Computed values

Calculations on aniline adsorbed on amorphous Al2O3 with 7.2 OH per nm² (coverage 0.90 per nm², intact) with r2SCAN+rVV10 (remark: one small patch, and a learned potential made the glass; the surface is metastable, as it has a lower form) yield a shortest N-Al bond length between adsorbate and surface of 2.11 Å, a maximum change in C–N bond length upon adsorption of 0.046 Å, a maximum change in N–H bond length upon adsorption of 0.012 Å and a largest change in C-C bond length on adsorption of -0.010 Å.